Simulation summary

r2SCAN gives In2GaAl3P6 [#115] (biaxial ε∥ = -3%, (110) plane) an atomic volume of 21.4 Å³/atom.
PBEsol gives HfTi3O8 [P2/m] a hole effective mass mh* harmonically averaged over directions of 2.192 m0.